Simulation summary

cubic VFeSb (F-43m) by DFT-PBEsol -> elastic constant C44 47.64 GPa, VRH Poisson's ratio 0.340, polycrystalline longitudinal elastic wave velocity vl 5.710 km s⁻¹, transverse wave speed cT in a polycrystalline solid 2.813 km s⁻¹, Debye temperature ΘD from the average sound velocity 376.2 K
trigonal Al3P2As (P3m1) by PBE+D3 -> lowest q = 0 optical phonon frequency ν_opt (minus sign if imaginary) 78.54 1/cm